Calculated properties

formula; case; method; remark; result
HfO₂ film on the GaAs(110) substrate; mean line of the regular As atoms inside the GaAs in a stack; PBEsol ΔSCF on HSE06 geometries; one small model of the interface; solid-minus-gas difference in arsenic 3d binding energy, taken from the top of the GaAs valence band for the solid and from the vacuum level for AsH₃ gas -7.93 eV
In₀.₅Al₀.₅As coherently grown on (001)-oriented In₀.₅Ga₀.₅As; mean line of the regular As atoms inside the In0.5Al0.5As in a stack; HSE06 ΔSCF; "one small model of the interface; the alloy is an ordered stand-in; includes this model's interface dipole"; solid-minus-gas difference in arsenic 3d binding energy, taken from the top of the In₀.₅Ga₀.₅As valence band for the solid and from the vacuum level for AsH₃ gas -8.53 eV
In₀.₅Ga₀.₅As coherently grown on (001)-oriented InP; mean line of the regular As atoms inside the In0.5Ga0.5As in a stack; HSE06 ΔSCF; "one small model of the interface; the alloy is an ordered stand-in"; solid-minus-gas difference in arsenic 3d binding energy, taken from the top of the In₀.₅Ga₀.₅As valence band for the solid and from the vacuum level for AsH₃ gas -8.50 eV